At the r2SCAN level, cubic NbMnRuGe in F-43m, no. 216 shows a CIELAB lightness L* of 82, an a* value of -4, a b* value of 6 and a CIELAB chroma C* of 7. At the r2SCAN level, cubic ZrTaAl4 in F-43m, no. 216 shows an intensity reflection coefficient at 450 nm of 55 %, an intensity reflection coefficient at 550 nm of 52 %, an intensity reflection coefficient at 633 nm of 55 % and an intensity reflection coefficient at 650 nm of 53 %. At the HSE06 level, C3H4ON2S in P-1 shows a calculated lowest direct bandgap of 3.89 eV and a bandgap calculated with spin–orbit coupling (SOC) of 3.80 eV. At the r²SCAN+rVV10 level, rhombohedral CsK4CuSb2 in R-3m, no. 166 shows a me* of 0.24 m0. According to r²SCAN+rVV10, monoclinic LaY5As6 in C2/m, no. 12 has a ΔEf of -1.8 eV/atom. At the r2SCAN level, La2PdP2 in P63/mmc shows a volume of 24 A^3/atom. According to r²SCAN+U+rVV10, monoclinic NaFe2Br6 in C2, no. 5 has a volume of 30 A^3/atom. According to r2SCAN, monoclinic Ca2Rh3Si5 in C2/c, no. 15 has an intensity reflection coefficient at 450 nm of 41 %, an intensity reflection coefficient at 550 nm of 45 %, an intensity reflection coefficient at 633 nm of 49 % and an intensity reflection coefficient at 650 nm of 50 %. According to r²SCAN+U, rhombohedral Li3CrCl6 in R-3, no. 148 has a ΔEf of -1.8 eV/atom. At the r²SCAN+rVV10 level, triclinic C36H42O2 in P-1, no. 2 shows a calculated lowest direct bandgap of 2.07 eV. At the r²SCAN with spin–orbit coupling level, Ba6AsP2N in P21/c shows a r2SCAN band gap with spin-orbit coupling of 0.88 eV. At the r2SCAN level, In5Ga4Sn in Cm shows a shear modulus G of 8.9 GPa, a Young's modulus E of 25.0 GPa, a Poisson's coefficient ν of 0.41, a mass density of 6.75 g/cm3, a bulk modulus (K) of 43.8 GPa and an elastic anisotropy (universal index) of 9.7.